First-principles data

SnClBr$_{2}$⁺ → Cl⁺ + SnBr$_{2}$ in the gas phase by ωB97M-V//ωB97X-D3(BJ) (remark: not checked against measurements) -> dissociation energy at 0 K 6.56 eV
gaseous Ir(thd)(CO)2, name: dicarbonyl(2,2,6,6-tetramethyl-3,5-heptanedionato)iridium by B2GP-PLYP-D3(BJ)//ωB97X-D3(BJ) (remark: not checked against measurements) -> vertical ionization energy 8.36 eV, adiabatic ionization energy 8.21 eV, vertical electron affinity 0.25 eV, adiabatic electron affinity 0.64 eV, anion vertical detachment energy 0.86 eV